DFT results

Crystal & Symmetry & Case & Theory & Remark & Result & experimental value \\
\hline
Pb2ZrTiO6 & R3m & - & r2SCAN & - & K$_{0}$ 130 GPa & PbZr0.5Ti0.5O3 (alloy): bulk modulus 76 GPa (ceramic, sample possibly porous) \\
Cs1 Rb1 Te3 Zr1 & P2$_{1}$/c & temperature: 300 & Boltzmann equation in r2SCAN & - & r2SCAN direction-averaged lattice thermal conductivity κ$_{L}$ at room temperature 0.42 W/mK; smallest principal value of the lattice thermal conductivity tensor at room temperature from the Boltzmann transport equation with r²SCAN 0.24 W/mK; ratio of κ$_{L}$ in the most conductive direction to that in the least conductive at room temperature (Boltzmann transport, r²SCAN) 3.25; ⟨Γ/ω⟩ (phonon BTE, r2SCAN, 300 K) 6.19 %; r2SCAN BTE coherent share of κ$_{lat}$ at room temperature 28.96 % & - \\
(10$\bar{1}$1) Ga1 Lu1 Mg1 O4 surface & R3m & - & r2SCAN & - & surface energy per unit area 1.1 J/m² & - \\
As1 Ba1 Bi1 F5 Pb1 Tl1 & P3m1 & - & HSE06 & - & calculated smallest direct gap 1.03 eV & - \\
NdP3O9 & C2221 & - & r2SCAN+rVV10 & - & density ρ 3.66 g/cm^3; ΔE vs. competing phases -5 meV atom⁻¹ & - \\
(123) Au5 Sc6 surface & Immm & - & r2SCAN & - & surface energy per unit area 1.2 J/m² & - \\
Cs3 Mo2 N5 & R$\bar{3}$c & - & HSE06 & - & net magnetization 0.0 μB/atom & - \\
Al1 H1 S1 & R3m & - & HSE06+D3 & - & heat of formation -0.6 eV atom⁻¹ & - \\
As1 Pt7 S13 & P2/m & - & HSE06 & - & calculated bandgap 1.1 eV & - \\
vanadium(III) oxyfluoride (VOF) & I4/m & - & Slack's formula on r2SCAN+U's elastic constants & - & phonon thermal conductivity at room temperature (Slack model) 1.8 W/mK & - \\
NiSi2 & Fm-3m & gap: HSE06 & an index that was given by hand & with an index that was given by hand & reticle-induced offset in best focus between two pitches 13.6 nm; film thickness required to reach an optical density of 3 at 193 nm 40 nm; image contrast of the mask's dense lines 91.0 %; film RI at 193 nm 1.00; optical constant k of the film at 193 nm 2.75 & - \\
Sc1 Zn2 & P6$_{3}$/mmc & - & PBEsol & - & net magnetization 0.0 μB/atom & - \\